Calculated properties

According to r2SCAN with spin–orbit coupling, wurtzite BP (space group P63mc) has an intrinsic conductivity normalised by the relaxation time τ at 600 K of 5e-05 ×10¹⁸ per Ω m s and an intrinsic conductivity normalised by the relaxation time τ at 900 K of 0.0049 ×10¹⁸ per Ω m s.

According to r2SCAN with spin–orbit coupling, Bi2AsS2 (space group C2/m) (remark: The undoped crystal's own electrons and holes change the coefficient by 10 μV/K or more up to 10¹⁹ per cm³ at 300 K, up to 10¹⁹ at 600 K and up to 10²⁰ at 900 K, and the second set's often at heavier doping and lower temperature too. Those values, of which some even have their sign reversed, hang on the gap, and on giving electrons and holes the same relaxation time. r2SCAN usually makes a gap too narrow. HSE06 gives these bands a gap of 0.12 eV) has a smallest eigenvalue of the σ/τ tensor at zero doping and 300 K of 0.22 ×10¹⁸ per Ω m s, a smallest eigenvalue of the σ/τ tensor at zero doping and 600 K of 0.72 ×10¹⁸ per Ω m s and a smallest eigenvalue of the σ/τ tensor at zero doping and 900 K of 1.2 ×10¹⁸ per Ω m s.

At the HSE06 with spin–orbit coupling level, the palladium zinc selenide Pd5ZnSe (space group P4/mmm) shows an undoped electrical conductivity over relaxation time along the a axis at 300 K of 150 ×10¹⁸ per Ω m s, an undoped electrical conductivity over relaxation time along the a axis at 600 K of 150 ×10¹⁸ per Ω m s, an undoped electrical conductivity over relaxation time along the a axis at 900 K of 160 ×10¹⁸ per Ω m s, a relaxation-time-normalized electrical conductivity of the undoped crystal parallel to the c axis at 300 K of 280 ×10¹⁸ per Ω m s, a relaxation-time-normalized electrical conductivity of the undoped crystal parallel to the c axis at 600 K of 280 ×10¹⁸ per Ω m s and a relaxation-time-normalized electrical conductivity of the undoped crystal parallel to the c axis at 900 K of 280 ×10¹⁸ per Ω m s.

At the r2SCAN with spin–orbit coupling level, the bismuth aluminum sulfide BiAl2S4 (space group P4/nnc) shows an intrinsic conductivity normalised by the relaxation time τ at 900 K of 2.7e-05 ×10¹⁸ per Ω m s.

At the HSE06 with spin–orbit coupling level, Ag3SeO3F3 (space group R3) shows an undoped electrical conductivity over relaxation time along the a axis at 600 K of 0.0015 ×10¹⁸ per Ω m s, an undoped electrical conductivity over relaxation time along the a axis at 900 K of 0.055 ×10¹⁸ per Ω m s, a relaxation-time-normalized electrical conductivity of the undoped crystal parallel to the c axis at 600 K of 0.0014 ×10¹⁸ per Ω m s and a relaxation-time-normalized electrical conductivity of the undoped crystal parallel to the c axis at 900 K of 0.051 ×10¹⁸ per Ω m s.

According to HSE06 with spin–orbit coupling, SrCuScSe2S (space group Cmcm) has an intrinsic conductivity normalised by the relaxation time τ at 900 K of 0.00026 ×10¹⁸ per Ω m s.

At the HSE06 with spin–orbit coupling level, ordered RuAs1.5P0.5 (space group Pm) shows a relaxation-time-normalized electrical conductivity of the undoped crystal along its most conductive axis at 600 K of 0.0024 ×10¹⁸ per Ω m s, a relaxation-time-normalized electrical conductivity of the undoped crystal along its most conductive axis at 900 K of 0.069 ×10¹⁸ per Ω m s, an undoped electrical conductivity over relaxation time along the second principal axis at 600 K of 0.0018 ×10¹⁸ per Ω m s, an undoped electrical conductivity over relaxation time along the second principal axis at 900 K of 0.056 ×10¹⁸ per Ω m s, a smallest eigenvalue of the σ/τ tensor at zero doping and 600 K of 0.0011 ×10¹⁸ per Ω m s and a smallest eigenvalue of the σ/τ tensor at zero doping and 900 K of 0.038 ×10¹⁸ per Ω m s.

According to HSE06 with spin–orbit coupling, InSnSbSe (space group R3m) has an intrinsic conductivity normalised by the relaxation time τ at 300 K of 12 ×10¹⁸ per Ω m s, an intrinsic conductivity normalised by the relaxation time τ at 600 K of 14 ×10¹⁸ per Ω m s and an intrinsic conductivity normalised by the relaxation time τ at 900 K of 16 ×10¹⁸ per Ω m s.

At the r2SCAN with spin–orbit coupling level, the tungsten telluride WTe2 (space group P-6m2) (remark: The undoped crystal's own electrons and holes change the coefficient by 10 μV/K or more up to 10¹⁹ per cm³ at 900 K, and the second set's often at heavier doping and lower temperature too. Those values hang on the gap, and on giving electrons and holes the same relaxation time. r2SCAN usually makes a gap too narrow) shows an undoped electrical conductivity over relaxation time along the a axis at 600 K of 0.0075 ×10¹⁸ per Ω m s and an undoped electrical conductivity over relaxation time along the a axis at 900 K of 0.16 ×10¹⁸ per Ω m s.

According to r2SCAN with spin–orbit coupling, Bi2Te3 (space group C2/m) (remark: The undoped crystal's own electrons and holes change the coefficient by 10 μV/K or more up to 10¹⁹ per cm³ at 300 K, up to 10²⁰ at 600 K and up to 10²⁰ at 900 K, and the second set's often at heavier doping and lower temperature too. Those values, of which some even have their sign reversed, hang on the gap, and on giving electrons and holes the same relaxation time. r2SCAN usually makes a gap too narrow. HSE06 gives these bands a gap of 0.13 eV) has an intrinsic conductivity normalised by the relaxation time τ at 300 K of 1.0 ×10¹⁸ per Ω m s, an intrinsic conductivity normalised by the relaxation time τ at 600 K of 4.5 ×10¹⁸ per Ω m s and an intrinsic conductivity normalised by the relaxation time τ at 900 K of 9.0 ×10¹⁸ per Ω m s.

At the HSE06 with spin–orbit coupling level, rock-salt YBi (space group Fm-3m) shows an intrinsic conductivity normalised by the relaxation time τ at 300 K of 140 ×10¹⁸ per Ω m s, an intrinsic conductivity normalised by the relaxation time τ at 600 K of 140 ×10¹⁸ per Ω m s and an intrinsic conductivity normalised by the relaxation time τ at 900 K of 140 ×10¹⁸ per Ω m s.

At the r2SCAN with spin–orbit coupling level, the strontium gold phosphide SrAu2P4 (space group Fddd) (remark: The undoped crystal's own electrons and holes change the coefficient by 10 μV/K or more up to 10¹⁸ per cm³ at 300 K, up to 10¹⁹ at 600 K and up to 10²⁰ at 900 K, and the second set's often at heavier doping and lower temperature too. Those values hang on the gap, and on giving electrons and holes the same relaxation time. r2SCAN usually makes a gap too narrow. HSE06 gives these bands a gap of 0.45 eV) shows a relaxation-time-normalized electrical conductivity of the undoped crystal parallel to the c axis at 300 K of 0.016 ×10¹⁸ per Ω m s, a relaxation-time-normalized electrical conductivity of the undoped crystal parallel to the c axis at 600 K of 0.25 ×10¹⁸ per Ω m s and a relaxation-time-normalized electrical conductivity of the undoped crystal parallel to the c axis at 900 K of 0.70 ×10¹⁸ per Ω m s.

According to r2SCAN with spin–orbit coupling, ordered In0.5Al0.5Sb (space group R3m) (remark: The undoped crystal's own electrons and holes change the coefficient by 10 μV/K or more up to 10¹⁸ per cm³ at 900 K, and the second set's often at heavier doping and lower temperature too. Those values hang on the gap, and on giving electrons and holes the same relaxation time. r2SCAN usually makes a gap too narrow. HSE06 gives these bands a gap of 0.91 eV) has an intrinsic conductivity normalised by the relaxation time τ at 600 K of 0.0029 ×10¹⁸ per Ω m s and an intrinsic conductivity normalised by the relaxation time τ at 900 K of 0.067 ×10¹⁸ per Ω m s.

According to HSE06 with spin–orbit coupling, W3MoSe4S4 (space group P3m1) has an intrinsic conductivity normalised by the relaxation time τ at 600 K of 0.00052 ×10¹⁸ per Ω m s and an intrinsic conductivity normalised by the relaxation time τ at 900 K of 0.018 ×10¹⁸ per Ω m s.

According to r2SCAN with spin–orbit coupling, Cu3PS4 (space group I-42m) (remark: The undoped crystal's own electrons and holes change the coefficient by 10 μV/K or more up to 10¹⁸ per cm³ at 900 K, and the second set's often at heavier doping and lower temperature too. Those values hang on the gap, and on giving electrons and holes the same relaxation time. r2SCAN usually makes a gap too narrow. HSE06 gives these bands a gap of 2.11 eV) has an intrinsic conductivity normalised by the relaxation time τ at 600 K of 6.5e-05 ×10¹⁸ per Ω m s and an intrinsic conductivity normalised by the relaxation time τ at 900 K of 0.0075 ×10¹⁸ per Ω m s.

According to HSE06 with spin–orbit coupling, the indium aluminum antimonide InAl2Sb3 (space group Cc) has an intrinsic conductivity normalised by the relaxation time τ at 900 K of 0.0021 ×10¹⁸ per Ω m s.

At the r2SCAN with spin–orbit coupling level, the calcium aluminum arsenide Ca3AlAs3 (space group Pnma) (remark: The undoped crystal's own electrons and holes change the coefficient by 10 μV/K or more up to 10¹⁸ per cm³ at 900 K, and the second set's often at heavier doping and lower temperature too. Those values hang on the gap, and on giving electrons and holes the same relaxation time. r2SCAN usually makes a gap too narrow. HSE06 gives these bands a gap of 1.26 eV) shows an undoped electrical conductivity over relaxation time along the a axis at 600 K of 0.00012 ×10¹⁸ per Ω m s, an undoped electrical conductivity over relaxation time along the a axis at 900 K of 0.0059 ×10¹⁸ per Ω m s, a σ_bb/τ at zero doping and T = 600 K of 0.00045 ×10¹⁸ per Ω m s, a σ_bb/τ at zero doping and T = 900 K of 0.024 ×10¹⁸ per Ω m s, a relaxation-time-normalized electrical conductivity of the undoped crystal parallel to the c axis at 600 K of 9.7e-05 ×10¹⁸ per Ω m s and a relaxation-time-normalized electrical conductivity of the undoped crystal parallel to the c axis at 900 K of 0.0044 ×10¹⁸ per Ω m s.

At the HSE06 with spin–orbit coupling level, the lead sulfide Pb6S5 (space group C2/m) shows a smallest eigenvalue of the σ/τ tensor at zero doping and 300 K of 20 ×10¹⁸ per Ω m s, a smallest eigenvalue of the σ/τ tensor at zero doping and 600 K of 26 ×10¹⁸ per Ω m s and a smallest eigenvalue of the σ/τ tensor at zero doping and 900 K of 33 ×10¹⁸ per Ω m s.

At the HSE06 with spin–orbit coupling level, the lead selenide PbSe2 (space group Pa-3) shows an intrinsic conductivity normalised by the relaxation time τ at 300 K of 0.0013 ×10¹⁸ per Ω m s, an intrinsic conductivity normalised by the relaxation time τ at 600 K of 0.079 ×10¹⁸ per Ω m s and an intrinsic conductivity normalised by the relaxation time τ at 900 K of 0.48 ×10¹⁸ per Ω m s.

According to r2SCAN with spin–orbit coupling, CdAl4P4Se (space group R3m) has an intrinsic conductivity normalised by the relaxation time τ at 900 K of 0.00012 ×10¹⁸ per Ω m s.

At the r2SCAN with spin–orbit coupling level, the bismuth tin selenide Bi2Sn3Se6 (space group R-3m) (remark: The undoped crystal's own electrons and holes change the coefficient by 10 μV/K or more up to 10¹⁹ per cm³ at 300 K, up to 10²⁰ at 600 K and up to 10²⁰ at 900 K, and the second set's often at heavier doping and lower temperature too. Those values hang on the overlap, and on giving electrons and holes the same relaxation time. r2SCAN can close a real gap. HSE06 gives these bands a gap of 0.06 eV) shows an undoped electrical conductivity over relaxation time along the a axis at 300 K of 2.1 ×10¹⁸ per Ω m s, an undoped electrical conductivity over relaxation time along the a axis at 600 K of 6.4 ×10¹⁸ per Ω m s and an undoped electrical conductivity over relaxation time along the a axis at 900 K of 11 ×10¹⁸ per Ω m s.

According to r2SCAN with spin–orbit coupling, Ti2TeSe6 (space group C2/m) (remark: The undoped crystal's own electrons and holes change the coefficient by 10 μV/K or more up to 10¹⁹ per cm³ at 300 K, up to 10²⁰ at 600 K and up to 10²⁰ at 900 K, and the second set's often at heavier doping and lower temperature too. Those values hang on the gap, and on giving electrons and holes the same relaxation time. r2SCAN usually makes a gap too narrow. HSE06 gives these bands a gap of 0.38 eV) has a relaxation-time-normalized electrical conductivity of the undoped crystal along its most conductive axis at 300 K of 1.3 ×10¹⁸ per Ω m s, a relaxation-time-normalized electrical conductivity of the undoped crystal along its most conductive axis at 600 K of 5.0 ×10¹⁸ per Ω m s, a relaxation-time-normalized electrical conductivity of the undoped crystal along its most conductive axis at 900 K of 10 ×10¹⁸ per Ω m s, an undoped electrical conductivity over relaxation time along the second principal axis at 300 K of 0.80 ×10¹⁸ per Ω m s, an undoped electrical conductivity over relaxation time along the second principal axis at 600 K of 3.5 ×10¹⁸ per Ω m s and an undoped electrical conductivity over relaxation time along the second principal axis at 900 K of 7.8 ×10¹⁸ per Ω m s.

According to HSE06 with spin–orbit coupling, Ag5AsSe4 (space group P1) has an intrinsic conductivity normalised by the relaxation time τ at 900 K of 0.00061 ×10¹⁸ per Ω m s.

At the HSE06 with spin–orbit coupling level, FeB-type HfSi (space group Pnma) shows a relaxation-time-normalized electrical conductivity of the undoped crystal parallel to the c axis at 300 K of 87 ×10¹⁸ per Ω m s, a relaxation-time-normalized electrical conductivity of the undoped crystal parallel to the c axis at 600 K of 96 ×10¹⁸ per Ω m s and a relaxation-time-normalized electrical conductivity of the undoped crystal parallel to the c axis at 900 K of 110 ×10¹⁸ per Ω m s.